a-Si:H with C_H = 10 at.% (simulation cell: H₁₂Si₁₀₈), reaction Si-H + HBr → Si-Br + H2 of one molecule with one Si-H bond, at one 1.5 Å bond picked for a low product, with the attacked Si bonded to 1 H and 3 Si, and the leaving H to 1 Si / transition-state theory on r2SCAN+rVV10 (remark: not checked against measurements; a learned potential made the glass; some cells of the glass have a lower form; no tunnelling or back reaction) / reaction rate per bond at 400 °C in equilibrium with a gas reservoir at 1 bar (log10 of the value in s⁻¹): -1.5 / reaction rate per bond at 900 °C in equilibrium with a gas reservoir at 1 bar (log10 of the value in s⁻¹): 1.8